DFT results

Stillinger-Weber (force field) gives HgZn4S2Te3 (space group R3m) (+1% biaxial strain in the (0001) plane, other dimensions held) an energy relative to the unstrained structure of 3.057 meV/atom and an average in-plane normal stress (+ tensile, − compressive) of 1.821 GPa.
SevenNet-l3i5+D3(BJ) (machine-learned potential) predicts that SrSb4O6Br2 (space group No. 139) ((001) plane strained biaxially by +1.5%, remaining dimensions unchanged) has an energy relative to the unstrained structure of 3.972 meV/atom and an average in-plane normal stress (+ tensile, − compressive) of 2.324 GPa.
PET-OMat-S (machine-learned potential) predicts that strontium niobium fluoride (SrNbF6) (space group No. 225) ([110] axis strained uniaxially by -1.2%) has an energy relative to the unstrained structure of 0.198 meV/atom and a uniaxial stress (+ tensile, − compressive) of -0.233 GPa.
PBEsol predicts that Ag (elemental silver) (-1.5% (111) biaxial strain) (remark: doubtful: the k-mesh, or the interpolation on it, may be too coarse) has an energy relative to the unstrained structure of 5.009 meV/atom and an average in-plane normal stress (+ tensile, − compressive) of -3.575 GPa.
MACE-MPA-0 (machine-learned potential) gives NbV4Rh5 (space group P4/mmm) (-1.2% uniaxial strain along [100]) an energy relative to the unstrained structure of 2.015 meV/atom and a uniaxial stress (+ tensile, − compressive) of -3.861 GPa.
r2SCAN gives indium gallium aluminum arsenide (In4Ga2AlAs7) (space group No. 5) (-1.6% (001) biaxial strain) an energy relative to the unstrained structure of 4.935 meV/atom and an average in-plane normal stress (+ tensile, − compressive) of -1.905 GPa.
rigid-ion Morse (force field) gives alpha-PbO2-type SnO2 (space group Pbcn) (+1.2% uniaxial strain along [001]) an energy relative to the unstrained structure of 1.513 meV/atom and a uniaxial stress (+ tensile, − compressive) of 3.417 GPa.
SevenNet-l3i5 (machine-learned potential) predicts that TaPt2Pd (space group Pmmn) (+0.8% biaxial strain in the (001) plane) has an energy relative to the unstrained structure of 1.834 meV/atom and an average in-plane normal stress (+ tensile, − compressive) of 2.266 GPa.
SevenNet-0+D3(BJ) (machine-learned potential) gives Mg2Mn2S3Se (space group No. 8) ([001] axis strained uniaxially by +3%) an energy relative to the unstrained structure of 3.714 meV/atom and a uniaxial stress (+ tensile, − compressive) of 1.810 GPa.
PBEsol gives alpha-cristobalite GeO2 (space group P41212) (-1% uniaxial strain along [100]) an energy relative to the unstrained structure of 0.233 meV/atom and a uniaxial stress (+ tensile, − compressive) of -0.403 GPa.
MACE-MPA-0 (machine-learned potential) predicts that indium gallium aluminum antimonide (In2GaAlSb4) (space group No. 38) (-0.5% (001) biaxial strain) has an energy relative to the unstrained structure of 0.280 meV/atom and an average in-plane normal stress (+ tensile, − compressive) of -0.274 GPa.
MACE-MPA-0 (machine-learned potential) gives hafnium nickel germanide (Hf8NiGe3) (space group No. 89) (under +1.5% shear between [100] and [001]) an energy relative to the unstrained structure of 1.047 meV/atom and a shearing stress (τ) of 1.169 GPa.